Calculations on KCa2TaO5 (Immm) with r²SCAN yield a conduction-band effective mass of 1.20 mₑ.
With BEEF-vdW, we obtain for FrPtH (Cmcm) a conduction-band effective mass of 0.44 mₑ.
With N12-SX, we obtain for RbGeH2 (C2) a conduction-band effective mass of 0.42 mₑ.
With TM, we obtain for Au2ZnCl4 (I-4) (remark: doubtful: it relaxed to a cell whose proportions differ from the given one's by over 8%) a conduction-band effective mass of 0.30 mₑ.
With GGA-PBEsol, we obtain for ordered Zn0.25Cd0.75Te (R3m) a conduction-band effective mass of 0.06 mₑ.
With r²SCAN, we obtain for Ca2MgH6 (P-3m1) a conduction-band effective mass of 0.49 mₑ.
With r²SCAN+D4, we obtain for ordered AgIn0.5Al0.5Se0.5S1.5 (P1) a conduction-band effective mass of 0.18 mₑ.
With TASK, we obtain for InPO4 (indium phosphate) (I4_1/amd) a conduction-band effective mass of 0.40 mₑ.
With mTASK, we obtain for BeCN2 (I-4m2) a conduction-band effective mass of 0.65 mₑ.
Calculations on W3Te4S2 (P1) with rVV10 (remark: doubtful) yield a conduction-band effective mass of 0.72 mₑ.
With r²SCAN+SOC, we obtain for BeMgSn2As4 (I-42m) (remark: doubtful) a conduction-band effective mass of 0.14 mₑ.
Calculations on Al3As2Sb (Imm2) with LDA yield a conduction-band effective mass of 0.33 mₑ.
With r²SCAN, we obtain for K2InTlI6 (R3) a conduction-band effective mass of 0.57 mₑ.
Calculations on Sr2HFCl2 (P-4m2) with HSE06 yield a conduction-band effective mass of 0.50 mₑ.
With r²SCAN, we obtain for ordered Ge0.1Si0.9 (R3m) a conduction-band effective mass of 0.26 mₑ.
Calculations on Na3Tl2Br5 (C2/m) with GGA-PBEsol (remark: doubtful) yield a conduction-band effective mass of 0.80 mₑ.